Computed values

Within GGA-PBEsol, intermetallic Ta2Nb3Pt [No. 65] (remark: doubtful: the cell and its end members may not have kept one structure) is found to have an energy relative to the composition-weighted average of Nb5Pt and Ta5Pt in their Cmmm forms of 14.62 meV/atom.
Within GGA-PBEsol, intermetallic Ta3Nb2Pt [No. 65] (remark: doubtful: the cell and its end members may not have kept one structure) is found to have an energy relative to the composition-weighted average of Nb5Pt and Ta5Pt in their Cmmm forms of -23.30 meV/atom.